Simulation summary

Within r2SCAN+rVV10, the band of the symmetric N-C stretch of CH3 bonded to N (2 modes per cell) at the reacting site after the step O-H* + Mo(NMe2)4 → O-Mo(NMe2)3* + HNMe2 on α-cristobalite SiO₂(101) slab bearing 4.9 single silanols (≡Si-OH) per square nanometer of surface (1.6 nm² cell) (remark: such values missed their lab check in r2SCAN+rVV10; the product may have lower forms) is found to have an intensity-weighted harmonic frequency ΣI_iω_i/ΣI_i of 927 cm⁻¹ and a harmonic band position after H → D exchange of 811 cm⁻¹.